Simulation summary

With r²SCAN+U, we obtain for triclinic BaNi₂HfO₆ (P1) a magnetic moment of 0.00 μB/atom.
With DFT (r2SCAN), we obtain for Mg3Ga2O4 (Pm) a magnetic moment of 0.00 μB/atom.
Calculations on MnCo2Al2B (P63/mmc) with DFT (r2SCAN) yield a magnetic moment of 0.77 μB/atom.
With DFT (r2SCAN), we obtain for orthorhombic LaYGa₂O₆ (Pmc2₁) a magnetic moment of 0.00 μB/atom.